We ran r2SCAN on HSE06 geometries on the vacancy-niobium pair (V$_\text{O}$–Nb$_\text{Hf}$) in baddeleyite-type hafnium(IV) oxide (charge -3, spin 1, on the O site with 3 Hf at a mean 2.08 Å, about C1 symmetry, nucleus: Hf with 6 O at 2.06 to 2.36 Å, 2.87 Å from the atom with the most spin) (remark: hardly checked against measurements for such a metal; the ground state is unsure; the isotropic part lacks core polarization) and found that its isotropic ¹⁷⁷Hf hyperfine coupling a is -2.66 MHz and its axial ¹⁷⁷Hf hyperfine coupling b (A∥ = a + 2b) is 1.59 MHz.